Computed values

With r2SCAN molecular dynamics, we obtain for one impact of a neutral 5 eV O atom on pristine TiN(100) (perpendicular impact aimed 1.08 Å off the topmost N and 1.12 Å off Ti 0.2 Å under the top, slab held at 0 K, depths counted downward from the highest host atom, negative above it) (remark: the total energy wasn't well conserved; one trajectory, not a mean) a ΔPE at 44.6 fs of -0.98 eV, a ΔPE at 54.7 fs of -1.21 eV, a ΔPE at 81 fs of -1.62 eV, a ΔPE at 175.3 fs of 0.19 eV, a ΔPE at 263.5 fs of -3.07 eV and a ΔPE at 306 fs of -2.01 eV.
With r2SCAN molecular dynamics, we obtain for one impact of a neutral 25 eV Ne atom on Si0.5Ge0.5(100)-2×1 passivated with one chlorine atom per dimer atom (normal incidence, aimed 0.1 Å from the highest Si atom, on a line passing 0.64 Å from an Cl 1.9 Å above the top and 0.10 Å from an Si at the top, slab at 0 K, depths below the host's highest atom, negative above it) (remark: one trajectory, not a mean) a ΔPE at 163.3 fs of 14.61 eV and a ΔPE at 499.3 fs of 9.62 eV.
Calculations on the recoil ejection of O from the surface of bare anatase TiO2(001) (individual trajectory of oxygen recoiling perpendicularly outward from 0.01 Å below the slab's highest atom, initial kinetic energy 10.17 eV, 2 O–Ti bonds to the surface, 0 K, 1.28 nm² cell) with r2SCAN molecular dynamics yield a ΔPE at 59.25 fs of 7.66 eV and a ΔPE at 73.99 fs of 7.70 eV.
Calculations on the recoil ejection of Hf from the surface of rearranged form of bare monoclinic HfO2(001), then modified (O replaced by S: 2.8 per nm²) (kick along the outward normal to the Hf atom, which has 4 Hf-O and 2 Hf-S bonds to the surface and lies 1.16 Å below the highest atom, 1.06 nm² cell at 0 K, one trajectory after a recoil of 16.98 eV) with r2SCAN molecular dynamics yield a ΔPE at 13.77 fs of 2.03 eV, a ΔPE at 25.47 fs of 3.88 eV, a ΔPE at 40.96 fs of 5.56 eV, a ΔPE at 58 fs of 7.15 eV, a ΔPE at 72.98 fs of 8.03 eV and a ΔPE at 93.98 fs of 10.35 eV.
With r2SCAN molecular dynamics, we obtain for one impact of a neutral 25 eV Ar atom on H-terminated Si(111) (one H per surface Si atom) (normal incidence, impact parameter 1.72 Å to H (1.5 Å above the top) and 1.72 Å to Si (at the top), slab at 0 K, depths below the host's highest atom, negative above it) (remark: one trajectory, not a mean) a ΔPE at 1.2 fs of -0.01 eV, a ΔPE at 7.1 fs of 0.09 eV, a ΔPE at 13 fs of 0.49 eV, a ΔPE at 19 fs of 1.29 eV, a ΔPE at 25.1 fs of 3.25 eV and a ΔPE at 31.4 fs of 6.99 eV.
With r2SCAN molecular dynamics, we obtain for one impact of a neutral 50 eV Ar atom on clean (111)-oriented copper surface (impact at 75° to the surface normal on a slab at 0 K, incoming line at perpendicular distances of 1.76 and 1.16 Å from two uppermost Cu atoms, depth positive below the highest host atom and negative above) (remark: one trajectory, not a mean) a ΔPE at 145.6 fs of 0.79 eV and a ΔPE at 189.8 fs of 0.62 eV.
Calculations on one impact of a neutral 15 eV Ar atom on bare Ge(100), with buckled dimers (p(2×2)) (incident along the normal, aimed at a point 0.1 Å from the highest Ge atom, on a line that passes 0.10 Å from Ge at the top and 1.87 Å from Ge 1.6 Å below the top, slab at 0 K, depths below the host's highest atom, negative above it) with r2SCAN molecular dynamics (remark: one trajectory, not a mean) yield a ΔPE at 1.3 fs of 0.00 eV, a ΔPE at 8.9 fs of 0.12 eV, a ΔPE at 16.7 fs of 0.89 eV, a ΔPE at 24.8 fs of 4.03 eV, a ΔPE at 33 fs of 9.46 eV and a ΔPE at 46.9 fs of 2.70 eV.
With r2SCAN molecular dynamics, we obtain for the recoil ejection of F from the surface of MoS2 monolayer with 2.9 added F atoms/nm² (single recoil event of 5.591 eV, outermost F knocked outward at 0° to the surface normal, 1 F-Mo bond to the substrate, 1.40 nm² supercell at 0 K) a ΔPE at 7.44 fs of 1.27 eV, a ΔPE at 16.35 fs of 2.76 eV, a ΔPE at 27.52 fs of 3.67 eV, a ΔPE at 41.04 fs of 4.01 eV and a ΔPE at 56.3 fs of 4.06 eV.
With r2SCAN molecular dynamics, we obtain for the recoil ejection of AlF from the surface of OH-terminated a-Al2O3, reconstructed, then dosed with HF at 3.6 nm⁻² (outward-normal kick to the whole AlF group incl. shared ligands, 5 Al-O and 1 F-Al bonds to the surface, Al 3.63 Å below the highest atom, 1.11 nm² cell, 0 K, one trajectory, 24.94 eV recoil) (remark: a learned potential made the glass) a ΔPE at 5.34 fs of 2.50 eV, a ΔPE at 11.06 fs of 5.91 eV, a ΔPE at 17.29 fs of 7.83 eV, a ΔPE at 24.1 fs of 9.51 eV, a ΔPE at 31.44 fs of 11.56 eV and a ΔPE at 40.92 fs of 13.13 eV.
Calculations on the recoil ejection of ZrF from the surface of monoclinic ZrO2(-111), initially bare, with O replaced by 2 F at 6.8 per nm² (single trajectory, E_recoil = 14.21 eV, ZrF with its bridging ligands kicked collectively along the outward normal, 4 Zr–O + 3 Zr–F + 1 F–Zr bonds to the surface, Zr depth 2.95 Å below the top atom, cell area 1.33 nm², 0 K) with r2SCAN molecular dynamics (remark: may be off, as the trajectory didn't conserve energy well) yield a ΔPE at 10.39 fs of 1.66 eV, a ΔPE at 22.52 fs of 3.65 eV, a ΔPE at 36.25 fs of 5.06 eV, a ΔPE at 50.49 fs of 6.42 eV, a ΔPE at 67.66 fs of 7.45 eV and a ΔPE at 86.18 fs of 7.45 eV.
Calculations on the recoil ejection of MoH from the surface of initially clean Mo(110) surface with H at a coverage of 10.7 × 10¹⁴ cm⁻² (MoH kicked as a unit along the outward surface normal, shared ligands included, bound by 10 Mo-Mo, 2 Mo-H and 2 H-Mo bonds, Mo 1.06 Å below the topmost atom, 0.84 nm² supercell, T = 0 K, one 8.915 eV recoil trajectory) with r2SCAN molecular dynamics yield a ΔPE at 132.98 fs of 7.52 eV, a ΔPE at 170.59 fs of 7.75 eV and a ΔPE at 207.7 fs of 7.84 eV.
Calculations on the recoil ejection of Cl from the surface of rearranged form of bare β-Ga2O3(010), then modified (O replaced by 2 Cl: 0.7 per nm²) (kick along the outward normal to the Cl atom, which has 2 Cl-Ga bonds to the surface and is outermost, 1.37 nm² cell at 0 K, one trajectory after a recoil of 5.854 eV) with r2SCAN molecular dynamics yield a ΔPE at 98.21 fs of 4.24 eV.